TASK predicts that a La_Ca× center in Ca2LaTaO6 [R-3] (30-atom supercell) has a calculated widest gap in the density of states around EF of 4.112 eV and a calculated occupied-unoccupied gap of 1.094 eV.
MS0 gives a (001)-oriented perovskite CaPbO3 surface (11.3-Å-thick slab) a calculated direct gap Eg,dir of 0.901 eV.
PBEsol gives LaCoIrGe2 [I-4m2] an elastic constant C33 of 184.3 GPa, an elastic constant C44 of 90.54 GPa, a Hill-averaged Poisson ratio of 0.264, a polycrystalline longitudinal sound velocity of 4.824 km/s, a vt (polycrystal) of 2.731 km/s and a Debye temperature from elastic constants of 348.2 K.
r2SCAN gives orthorhombic perovskite ZnGeO3 a V/N of 9 Å3/atom.
LDA gives a Zn_Al center (6-fold site) in brownmillerite Ca2Al2O5 (sublattice concentration 1/8) (remark: doubtful: it includes the strain energy of another functional's geometry) a substitutional energy of 6.0 eV.
r²SCAN+rVV10 predicts that a Ge_Sr× center in melilite-type Sr2MnGe2O7 (48-atom simulation cell, with respect to the elemental phases) (remark: doubtful: it includes the strain energy of another functional's geometry) has a defect formation energy of 5.6 eV.
PBEsol+DMFT predicts that ScIn2CrS6 [R3] has a largest lasting magnetic moment of any d shell in the paramagnetic regime of 3.103 μ_B and a largest instantaneous d-shell magnetic moment of 3.310 μ_B.
rVV10 predicts that a Cu_i× center in HfZrSn2S8 [P2/m] (24-atom simulation cell, with respect to the elemental phases) has a defect formation energy of -0.5 eV.
PBEsol predicts that Ti substituting for Pd in PdSe2 [Pa-3] (1 in 8) has a density of electronic states g(E) within roughly 0.4 eV on either side of the Fermi level of 0.632 states/eV per atom.
SevenNet-l3i5 (machine-learned potential) predicts that Ni2PtAg5 [Cmmm] has a GH of 40.79 GPa, an isotropic Young's modulus in the Voigt–Reuss–Hill (VRH) scheme of 111.6 GPa, a maximum phonon frequency at Γ (simulation cell) of 208.2 cm^-1, a Pt3Ag5–Ni3Ag5 mixing energy (Cmmm endmembers as reference) of -10.92 meV per atom, a Hill-averaged Poisson ratio of 0.368 and a polycrystalline longitudinal sound velocity of 4.192 km/s.
r2SCAN gives a Ti_Bi center in a sheet of SrBiSe2F (sublattice concentration 1/4) a calculated occupied-unoccupied gap of 0.000 eV.
PBEsol gives Sc4AuSe3 [P2/c] a calculated Eg of 0.0 eV.
WC predicts that a (110)-oriented Cs2NaScH6 surface [Fm-3m] (9.4-Å-thick slab) has a calculated Eg of 2.5 eV.
vdW-DF-C09 predicts that a (110)-oriented TiMnFeCo surface [F-43m] (8.1-Å-thick slab) (remark: doubtful: it includes the strain energy of another functional's geometry) has an E_surf of 3.1 J m⁻².
vdW-DF3-opt2 predicts that Nb substituting for Sb (6-fold site) in YSb4Te7 [P-3m1] (1 in 12) (remark: doubtful) has a substitutional energy of 0.5 eV.
r2SCAN predicts that a La_Sr center in Sr2Au4AlSn3 [P-4m2] (sublattice concentration 1/6) has a density of electronic states g(E) within roughly 0.4 eV on either side of the Fermi level of 0.350 states/eV per atom.